compound & symmetry & system & functional & remark & result \\
\hline
dissociation of adsorbed HCOOH into adsorbed CHOH and O on the Ir(211) surface precovered with 1.6 MeCp ligands per nm² & - & A = 1.82 nm² & harmonic transition-state theory on RPBE//rev-vdW-DF2 & any barrier to entering the layer is left out & log10 of the unblocked reaction probability per gas-surface encounter at 300 °C (no blocking by the layer) -6.8 \\
interstitial hydrogen in amorphous indium–gallium–tin–zinc oxide, In:Ga:Sn:Zn = 2:1:1:2 & - & N = 145 atoms, sample 1 & HSE06 + transition-state theory with r²SCAN prefactors & a learned potential made the glass; the activation energy is too high, to judge by measurements on In-Ga-Zn oxides & diffusion activation energy of the defect (charge state +1, 100–400 °C) 1.34 eV; log10 of the Arrhenius prefactor of the diffusivity in cm²/s for charge +1 between 100 and 400 °C -1.2 \\
aluminum nitride & - & nearest-neighbor Si$_{\mathrm{Al}}$–V$_{\mathrm{Al}}$ pair, charge +1, spin 3/2, about C1 symmetry, nucleus: Al with 4 N at 1.87 to 1.92 Å, 5.05 Å from the atom with the most spin & HSE06 & the ground state is unsure; the isotropic part lacks core polarization & ²⁷Al principal hyperfine constant A$_{ii}$ (smallest in magnitude) -9.38 MHz; principal ²⁷Al hyperfine coupling of second-largest magnitude -10.5 MHz; aluminum-27 A-tensor principal value with the largest magnitude -10.7 MHz \\
aqueous conversion of [Ca(H2SiO4)(H2O)6] (capped octahedral, singlet, ligand bound by 1 O, protonated at O ×2) to [Ca(H3SiO4)(OH)(H2O)5] (pentagonal bipyramidal, singlet, ligand bound by 1 O, protonated at O ×3) & - & balanced by liquid water; ligand, in any protonation state: silicate & ωB97M-V/SMD//B3LYP-D4 with no outer waters & not checked against measurements & Gibbs energy change under standard-state conditions at 25 °C 3.3 kJ mol⁻¹ \\
the gas-phase ligand exchange Al(N(CH3)2)3 + Al(CH3)3 → Al(N(CH3)2)2(CH3) + Al(N(CH3)2)(CH3)2 & - & - & ωB97M-V//ωB97X-D3(BJ) & not checked against measurements & ΔG$_{rxn}$ (200 °C, 1 bar) -24.7 kJ mol⁻¹; ΔG$_{rxn}$ (300 °C, 1 bar) -26.3 kJ mol⁻¹; ΔG$_{rxn}$ (400 °C, 1 bar) -27.9 kJ mol⁻¹ \\
β-Si3N4(0001) with 6.0 NH2 and 6.0 NH per nm² & - & etch step (*N)2(*NH)SiH + HCl(g) → (*N)2(*NH)SiCl + H2(g) (HCl replacing H), 1.50 nm² cell & transition-state theory on HSE06-D3(BJ)//r²SCAN+rVV10 with a CCSD(T) cluster correction & r2SCAN+rVV10 missed its lab check on barriers; a higher saddle may lie on the way & log10 of the forward rate per vacant site (s⁻¹) from the gas at a reactant partial pressure of 1 Torr and 250 °C -8.0; log10 of the forward rate per vacant site (s⁻¹) from the gas at a reactant partial pressure of 1 Torr and 600 °C -3.5 \\
amorphous indium gallium zinc oxide with an atomic ratio of In:Ga:Zn = 2:1:3 & - & In atom (bonded to 6 O; 3.93 Å from the defect) at interstitial H (charge -1; as H on metal; nearest metals Zn at 1.7 Å, In at 1.9 Å, Zn at 2.9 Å, Zn at 3.4 Å and Ga at 3.5 Å) & HSE06 on r²SCAN geometries & such values missed their lab check, which had only other elements; a learned potential made the glass; usually not the lowest form at this charge; includes a lasting rearrangement of the glass & ¹¹⁵In quadrupolar coupling constant C_Q 209 MHz \\
Si(100)-(2×1), with one OH and one H on each dimer, and every OH on the same side of the row & - & P atom (in Cl2P; bonded to 2 Cl, and to Si of the surface) of reacted PCl3 (split into Cl2P (on Si) and Cl (on Si)), coverage 0.85 per nm² & HSE06 ΔSCF on r²SCAN+rVV10 geometries & not checked against measurements; the surface is metastable, as it has a lower form; other products may be lower; less sure, as electrons probably drifted into a level that the hole pulls down & P 2p3/2 core-level shift with respect to P bound to 3 Cl atoms in gaseous PCl$_3$ -3.82 eV \\
hydroxylated rutile SnO$_2$(110) (4.7 terminal OH nm⁻², 4.7 bridging OH nm⁻²) & - & reaction O-H* + ZnMe2 → O-ZnMe* + CH4 (first ligand exchange), surface supercell of 1.29 nm² & rev-vdW-DF2//r²SCAN+rVV10 & not checked against measurements; sensitive to the slab's thickness & E$_{ads}$ before reaction (negative = bound) -0.31 eV; reaction energy after desorption of the gaseous product, relative to the separated reactants -1.41 eV; reaction energy from separated reactants to adsorbed products, before desorption -1.51 eV; desorption energy of the gaseous product 0.10 eV \\
SnO2 (P42/mnm) with I on 3.12% of the O sites (1.7×10²¹ cm⁻³) & - & periodic array of neutral dopants, at the undoped r2SCAN lattice, site symmetry m, no spin-orbit coupling & LAK on r²SCAN geometries & not checked against measurements; the host is distorted throughout the cell; another form is close in energy, and other methods may prefer it & theoretical average energy of the dopant-induced band in the gap above E$_v$ 0.40 eV; theoretical E$_{min}$ − E$_{VBM}$ for the impurity band in the gap 0.25 eV; theoretical upper limit of the impurity-induced band of gap states above the valence band maximum (VBM) 0.55 eV; in-gap impurity band (IB) occupancy 100 %; dopant (I) contribution to the in-gap defect band 28 %; contribution from the neighbours of I to the impurity band in the band gap 5 % \\
bare wurtzite ZnO(10-10) & - & C atom (in C4H12NSi; bonded to 3 H and C; one of 2 alike) of the adsorbed product of the step SiH2(NEt2)2 → SiH2(NEt2)* + NEt2*, coverage 0.75 per nm² & PBEsol ΔSCF on r²SCAN+rVV10 geometries & its lab check passed, but had no case like this; the product may have lower forms & C 1s binding energy (referenced to the vacuum level of the adsorbate-free surface, calibrated to one measured line) 290.29 eV \\
RuTi & Pm-3m & vacancy-mediated zirconium diffusion, Ti-site substitutional–vacancy pair, vacancy also on the Ti site & r2SCAN & not checked against measurements; an upper bound; activation energies built on it missed their lab check & 3D migration barrier 2.64 eV; highest transition-state energy among the impurity hops, referenced to the ground-state impurity–vacancy complex 2.47 eV \\